We ran r2SCAN+rVV10 on rev-vdW-DF2 geometries on an ordered monolayer of the carboxylic acid C12H24O3 (R-COOH → RCOO* + H*, R = 11-hydroxyundecyl, H* on a surface anion) on clean (111) facet of Cu$_2$O (remark: this kind of calculation missed its lab check; a non-stoichiometric surface may be more stable; at one density or more, not every molecule is bonded to the surface; at one density or more, protons moved, so the layer isn't quite the equation's product; at one density or more, includes a rearrangement of the surface) and found that its most favorable packing density by energy per molecule (3.23 or 4.84) is 3.23 molecules/nm².